Computed values

Within r2SCAN+U, NiAs$_2$O$_6$ (space group P$\bar{3}$1m, #162) is found to have a magnetic moment per atom of 0.00 Bohr magnetons per atom.
Within r2SCAN, CoRu$_3$Ga$_4$ (space group P4/mmm, #123) is found to have a worst-axis ρ$_{0λ}$ of 15.3 ×10⁻¹⁶ Ω m².
Within r2SCAN, LiPuAsO (space group P4/nmm, #129) is found to have a magnetic moment per atom of 1.01 Bohr magnetons per atom.
Within r2SCAN, YbMn$_2$As$_2$ (space group P$\bar{3}$m1, #164) is found to have a stiffness matrix element C$_{11}$ of 121 GPa, a stiffness matrix element C$_{12}$ of 39.5 GPa, a stiffness matrix element C$_{13}$ of 30.6 GPa, a stiffness matrix element C$_{33}$ of 114 GPa, a stiffness matrix element C$_{44}$ of 48.5 GPa and a stiffness matrix element C$_{14}$ of 9.0 GPa.
Within r2SCAN+U+rVV10, AuTiF$_6$ (space group C2/m, #12) (remark: elastically unstable) is found to have a theoretical density of 5.50 g/cc.
Within r2SCAN+rVV10, Ba$_2$SeI (space group R$\bar{3}$m, #166) is found to have a heat of formation of -2.02 eV atom⁻¹.
CoCrSbO$_6$ (space group P4$_2$nm, #102) was studied in r2SCAN+U, where its magnitude of the Cr spin magnetic moment with spin-orbit coupling equals 1.76 Bohr magnetons.
BaSrSi (space group F$\bar{4}$3m, #216) was studied in r2SCAN, where its minimum Ba–Si interatomic distance equals 3.39 Å and its minimum Sr–Si interatomic distance equals 3.39 Å.
Ba$_2$Ag$_3$Zn$_4$Al (space group P$\bar{4}$m2, #115) was studied in r2SCAN, where its reflectance at a wavelength of 450 nm equals 63 %, its reflectance at a wavelength of 550 nm equals 67 %, its reflectance at a wavelength of 633 nm equals 73 % and its reflectance at a wavelength of 650 nm equals 73 %.
Within r2SCAN, Ba$_3$Ag$_2$Al$_9$ (space group Immm, #71) is found to have a heat of formation of -0.18 eV atom⁻¹.
Within r2SCAN, Ta$_5$W (space group Cmmm, #65) is found to have a mean atoms-in-molecules (AIM) charge on Ta of 0.18 e and a mean atoms-in-molecules (AIM) charge on W of -0.88 e.
Within r2SCAN+rVV10, Cs$_4$SrSn$_3$Se$_9$ (space group R3, #146) is found to have a minimum Sn–Se interatomic distance of 2.49 Å, a minimum Sr–Se interatomic distance of 3.10 Å and a minimum Cs–Se interatomic distance of 3.67 Å.
Tl₂Cu₂UTe₄ (space group No. 12) was studied in r2SCAN+rVV10, where its density of states at the Fermi level with spin-orbit coupling equals 0.27 per eV per atom.
Within r2SCAN, NbPd$_{12}$Sn$_3$ (space group P4/mmm, #123) is found to have an unscreened plasma energy of the conduction electrons of 2.19 eV, a minimum unscreened ħω_p over polarizations of 1.25 eV, a plasmonic quality factor −ε$_1$/ε$_2$ at 633 nm of 0.12, a solar absorptivity of the opaque material of 37 %, a visible light transmittance of a 10 nm film of 14 % and a width of the hyperbolic region of 0.00 eV.
C$_9$H$_{14}$N$_2$O$_2$S (space group P$\bar{1}$, #2) was studied in r2SCAN+rVV10, where its principal component of the electric field gradient at the sulfur site equals 20.9 ×10²¹ V/m², its asymmetry parameter of the electric field gradient at S equals 0.60, its size of the S NMR quadrupolar coupling C$_Q$ equals 35.1 MHz and its highest nuclear quadrupole resonance frequency of sulfur equals 18.6 MHz.
Within r2SCAN+U+rVV10, TiAtCl2 (space group Amm2) is found to have a magnetic moment per atom of 0.00 Bohr magnetons per atom.